DFT results

According to r2SCAN+D3(BJ)-ATM, ordered Ca2Pt4Al2.5Ga0.5Si (C2, #5) (two dopants in close proximity) has a N(E) within ~0.4 eV of E_F of 0.435 states/eV per atom and a pair binding energy (negative = bound) of 0.002 eV.

According to HSE03, PdBaP (P213, #198) has a N(E) within ~0.4 eV of E_F of 0.364 states/eV per atom.

At the PBEsol level, a calcium-on-cobalt substitution in D019 Co3Mo (1 out of 18) shows a N(E) within ~0.4 eV of E_F of 1.010 states/eV per atom, an electron spin polarization in an energy window around E_F of -1.54 %, a total spin moment m_s of the cell of 2.558 μ_B and a largest single-site spin moment (m_max) of 0.318 μ_B.

According to MS-B86bl, a neutral hafnium vacancy (site 2 of 2) in Hf4CaS8 (R-3m, #166) (26-atom supercell) has a N(E) within ~0.4 eV of E_F of 0.356 states/eV per atom.